First-principles data

tetragonal Ni7GeAs2 [I4/mmm, tetragonal] by r²SCAN → volume 12.3 Å³/atom
orthorhombic NbV14W [Cmmm, orthorhombic] by r²SCAN → computed band gap with spin-orbit coupling 0.00 eV
tetragonal YSbTe [I4/mmm, tetragonal] by r2SCAN+rVV10 → reflectance (450 nm) 39 %, reflectance (550 nm) 34 %, reflectance (633 nm) 33 %, reflectance (650 nm) 35 %
hexagonal Zr6SiTe2 [P-62m, hexagonal] by r²SCAN → interband ε2 (0.5 eV) 65, interband ε2 (0.75 eV) 40, interband ε2 (1 eV) 25, interband ε2 (1.25 eV) 31, interband ε2 (1.5 eV) 35, interband ε2 (2 eV) 30
orthorhombic Sc3Pd [Cmcm, orthorhombic] by r²SCAN → net magnetic moment 0.39 μB/atom
tetragonal Y2MgAg5 [I4/mmm, tetragonal] by r²SCAN → reflectance (450 nm) 56 %, reflectance (550 nm) 56 %, reflectance (633 nm) 59 %, reflectance (650 nm) 59 %
tetragonal NiIrZn2 [P4/mmm, tetragonal] by r²SCAN → nearest neighbours (Ir–Zn) 2.55 Å, nearest neighbours (Ni–Zn) 2.55 Å
triclinic C10H11NO2S [P-1, triclinic] by r2SCAN+rVV10 shifted to the HSE06 gap → refractive index at 589 nm (at 29° from b) 1.56, refractive index at 589 nm (at 32° from a) 1.89, refractive index at 589 nm (at 27° from c) 2.36